First-principles data

According to r²SCAN+rVV10, a Cl atom (bonded to Ti of the surface) of the adsorbed product of the step SiCl3* → SiCl2* + Cl* (earlier: Si2Cl6 dissociates at its bond to SiCl3; SiCl3 = trichlorosilyl) on clean (100)-oriented TiN surface (surface coverage 0.86 nm⁻²) (remark: the program warned about the relaxation's electronic state; the product may have lower forms) has a Cl(adsorbate)-Ti(surface) bond distance of 2.31 angstrom and a z coordinate relative to the highest non-hydrogen atom of the slab without adsorbate of 2.4 angstrom.